{"compound": "titanium bismuth nitride Ti6Bi2N", "system": "(0001) surface slab, around 14 Å in thickness, indices relative to the ordered structure's axes, outermost Bi exchanged for Sb", "method": "LDA", "magnetic moment per atom [μB per atom]": 0.0}
{"compound": "MgFePO5", "space_group": "P1", "system": "neutral Fe vacancy, 32-atom cell, from the pure elements", "method": "HSE06", "remark": "doubtful: it includes the strain energy of another functional's geometry", "defect formation energy [eV]": 8.2}